Calculated properties

Compound & Space group & System & Method & Remark & Result \\
\hline
amorphous oxide with a metal composition of In:Ga:Zn = 2:1:2 & - & O atom (bonded to 2 In and 2 Ga; 3.41 Å from the defect) at interstitial H (charge +1; as a hydroxyl; nearest metals Zn at 2.5 Å, Zn at 2.5 Å, Ga at 2.5 Å, In at 2.7 Å and In at 3.2 Å) & DFT (r2SCAN) & such values missed their lab check; a learned potential made the glass & NQCC C_Q for ¹⁷O 1.81 MHz; ηQ 0.64 \\
non-crystalline In-Zn oxide of metal composition In:Zn = 5:1 & - & O atom (of a hydroxyl; neighbours In at 2.05 Å (which has 4 O), In at 2.18 Å (6 O); H at 0.978 Å; 0.98 Å from the defect) at interstitial H (charge -1; as a hydroxyl; nearest metals In at 2.7 Å, In at 2.7 Å, In at 2.9 Å, In at 3.3 Å and In at 3.3 Å) & DFT (r2SCAN) & such values missed their lab check; a learned potential made the glass; metals trap two of the electrons, and in HSE06 such forms are almost never as stable as charge +1; includes a lasting rearrangement of the glass; the sign means little, as η is near 1 & NQCC C_Q for ¹⁷O -6.83 MHz; ηQ 1 \\
reaction Ru(hfac)2(CO)2* → Ru(CF3C(O)CC(CF3)O)(hfac)(CO)2* + H* on Ru(0001) precovered with 5.0 H per nm² & - & 1.59 nm² cell, hfac: hexafluoroacetylacetonate & rev-vdW-DF2 & this method missed its lab check on clean surfaces' barriers; the search may have missed a lower arrangement of the layer; any barrier to entering the layer is left out & transition-state energy referenced to the vapor-phase reactant -2.21 eV \\
Nb on Ta's site in amorphous Ta40W35Si25 & - & mean over sites & PBEsol on r2SCAN geometries & not checked against measurements; a learned potential made the glass; only 2 sites gave a value & substitutional formation energy referenced to bulk Nb and bulk Ta -0.05 eV \\
clean C54-TiSi2(001) & - & C atom (bonded to 3 H and N; C-N 1.44 Å) of intact adsorbed SiH(NMe2)3, coverage = 0.64/nm2 & r2SCAN ΔSCF on r2SCAN+rVV10 geometries & not checked against measurements; the thin slab distorts; the surface is metastable, as it has a lower form & ΔBE(C 1s) vs. C bonded to 3 H and N in SiH(NMe2)3(g) (adsorbate-free surface work function added) -1.00 eV; initial-state part of the C 1s shift (relative to C bonded to 3 H and N in gaseous SiH(NMe2)3, after adding the adsorbate-free surface's work function) 1.31 eV; final-state (screening) part of the C 1s shift (relative to C bonded to 3 H and N in gaseous SiH(NMe2)3, after adding the adsorbate-free surface's work function) -2.31 eV \\
thermal ALD of CoAl on Al/Co-terminated CoAl(110) from CoH(PF3)4, then Al(CH3)2Cl, then H2 & - & doses: 10 Pa for 2 s then 100 Pa for 10 s then 100 Pa for 10 s, with 5 s purges & a mean-field microkinetic model on optB88-vdW//rev-vdW-DF2 (worse than guessing on published processes) & this model missed its lab check; growth from the precursor alone may be false; no growth of CoAl, with solid AlP favoured; that may be false, as this functional puts deposition too far uphill; not yet steady & net Al growth per cycle at 300 °C 0.038 atoms/nm²; net Co growth per cycle at 300 °C 0.037 atoms/nm² \\
TS1 in water for the OH⁻ ion breaking the Si-C linkage of Si(OH)3-CH3 (cluster model for a low-k organosilicate dielectric) & - & no further explicit waters, etchant at 1 mol/L, associative path; at this point: Si-O forms & B3LYP-D4/C-PCM & - & Si-C bond distance (bond to the leaving group) 1.863 angstrom; imag. freq. (abs. value) 200 1/cm; silicon–oxygen separation along the forming bond 2.383 angstrom; angle θ between the incipient bond and the bond to the leaving group (LG) 86 degrees \\
GaP & F-43m & Si substituting for Ga at an undissociated screw dislocation, Burgers vector 1/2⟨110⟩, line along ⟨110⟩, core structure: glide set, reconstructed with a double period, one defect per 15.4 Å of line & HSE06 on r2SCAN geometries & the same calculation in r2SCAN missed its lab check in Si & binding energy to the dislocation (positive = attractive) at a Fermi level 0.4 eV above the VBM 0.20 eV; binding energy to the dislocation (positive = attractive) at a Fermi level 1.74 eV above the VBM 1.20 eV \\
gaseous GeH2Ph & - & name: dihydrido(phenyl)germanium & binary-encounter-Bethe (BEB) theory on G0W0 levels//ωB97X-D3(BJ) & not checked against measurements & E(σ_max) for electron-impact ionization 66 eV \\
reaction H2* + I* → HI* + H* on Al-terminated Al3Ti(110) precovered with 6.4 I per nm² & - & slab cell with a surface area of 1.4 nm² & harmonic transition-state theory on rev-vdW-DF2 & this method missed its lab check on clean surfaces' barriers; the layer has a lower arrangement that the search missed; the surface itself rearranges; may be too fast, as any rise to the separated fragments isn't counted; a reactant or product has no intact minimum & log₁₀(k_−1/s⁻¹), reverse step, per site with θ = 1 for each reacting adsorbate, T = 300 °C 5.9 \\
the reaction SiH2Cl2* → SiH2Cl* + Cl* on Si-terminated Mo3Si(110) precovered with 14.8 F per nm² & - & 1.35 nm² cell & optB88-vdW//rev-vdW-DF2 & the same calculation in rev-vdW-DF2 missed its lab check on clean surfaces' barriers; the surface itself rearranges; the layer rearranges into a lower form than its reference; it may split as it lands; the layer has a lower arrangement that the search missed; counts from the reactant's rearranged layer; the top may be too high, as its layer is in a higher form than the reactant's; may include a further rebuilding of the surface & energy barrier for the surface reaction from the adsorbed initial state 2.48 eV \\
amorphous TeO2 & - & reaction Te-O + NH3 → Te-NH2 + H-O of one molecule with one Te-O bond, at one 1.99 Å bond picked as typical, with the attacked Te bonded to 4 O, and the leaving O to 2 Te at an angle of 123° to the bond & transition-state theory on r2SCAN+rVV10 & not checked against measurements; a learned potential made the glass; other bonds change too; may be several orders of magnitude too high; the attacked bond doesn't fully break; no tunnelling or back reaction & log₁₀ of the pseudo-first-order rate constant per bond in s⁻¹, in equilibrium with gas at 1 bar and 25 °C -23.2 \\